compound	symmetry	measured	functional	remark	formation energy [eV per atom]
2H delafossite CuAlO2	-	-	SevenNet-l3i5 (machine-learned potential)	-	-2.08
spodumene (LiAlSi2O6)	-	formation enthalpy = -729.4 kcal/mol (α-spodumene)	MS2	doubtful: it includes the strain energy of another functional's geometry	-2.75
vacancy-ordered double perovskite Cs2TeCl6	Fm-3m	-	PET-OMAD-S (machine-learned potential)	-	-1.37
SnSiO4	P21/c	-	DFT (PBE)	-	-1.91